Simulation summary

zinc blende boron arsenide, Ti-for-B substitution (TiB), net spin 1 μB at charge 0 and 2 μB at charge -1 / HISS (remark: such values missed their lab check) / vertical photoluminescence energy for electron capture at charge 0: 0.58 eV / vertical photoionisation energy for electron release from charge state -1: 0.64 eV / Eem for hole capture at q = -1 (vertical, if radiative): 1.51 eV / vertical optical transition energy for hole ionization at q = 0: 1.57 eV
sapphire (alumina), O vacancy adjacent to a C-for-Al substitution (VO–CAl), net spin 1 μB at charge 0 and 2 μB at charge -1 / HISS (remark: it has rearranged away from the named sites; one charge is never the lowest (negative U); the same atoms are lower as another defect; such values missed their lab check) / vertical photoluminescence energy for electron capture at charge 0: 0.28 eV / vertical photoionisation energy for electron release from charge state -1: 6.62 eV / Eem for hole capture at q = -1 (vertical, if radiative): 2.82 eV / vertical optical transition energy for hole ionization at q = 0: 9.17 eV
α-quartz SiO2 [P3221], C on O's site next to a vacancy of O, net spin 2 μB at charge 0 and 1 μB at charge -1 / HISS (remark: the spin is unsure; such values missed their lab check) / vertical photoluminescence energy for electron capture at charge 0: 2.53 eV / vertical photoionisation energy for electron release from charge state -1: 5.00 eV / Eem for hole capture at q = -1 (vertical, if radiative): 3.97 eV / vertical optical transition energy for hole ionization at q = 0: 6.44 eV
HZO [Pc], H interstitial defect adjacent to a W-for-Hf substitution (Hᵢ–W_Hf), net spin 1 μB at charge -2 and 0 μB at charge -3, in a metastable form at charge -3 / DFT-HSE06 (remark: the host also self-traps holes; such energies were too low in their lab check) / Eem for hole capture at q = -3 (vertical, if radiative): 4.50 eV
IGZO [P2/m], In vacancy adjacent to a Si-for-Ga substitution (VIn–SiGa), with its cations ordered, on the In site with 6 O neighbours at a mean 2.19 Å, net spin 2 μB at charge 0 and 1 μB at charge -1 / DFT-r2SCAN (remark: one charge is never the lowest (negative U); the same atoms are lower as another defect; such energies were too low in their lab check) / vertical photoluminescence energy for electron capture at charge 0: 1.16 eV / vertical optical transition energy for hole ionization at q = 0: 0.63 eV
monoclinic hafnium oxide [P2₁/c], Cu interstitial defect adjacent to a Sc-for-Hf substitution (Cuᵢ–Sc_Hf), net spin 1 μB at charge -1 and 0 μB at charge -2 / DFT-r2SCAN (remark: one charge is never the lowest (negative U); the host also self-traps holes; such energies were too low in their lab check) / Eem for hole capture at q = -2 (vertical, if radiative): 3.13 eV
gallium arsenide, Sb-for-Ga substitution (SbGa), net spin 0 μB at charge +2 and 1 μB at charge +1 / DFT-HSE06 (remark: such energies were too low in their lab check) / vertical photoluminescence energy for electron capture at charge +2: 0.39 eV / vertical photoionisation energy for electron release from charge state +1: 0.75 eV / Eem for hole capture at q = +1 (vertical, if radiative): 0.60 eV / vertical optical transition energy for hole ionization at q = +2: 0.96 eV
bixbyite yttrium oxide, Al-for-Y substitution (AlY), on the Y site with 6 O neighbours at a mean 2.28 Å, net spin 1 μB at charge +1 and 0 μB at charge 0 / HISS (remark: such values missed their lab check) / vertical photoluminescence energy for electron capture at charge +1: 3.59 eV / vertical photoionisation energy for electron release from charge state 0: 6.34 eV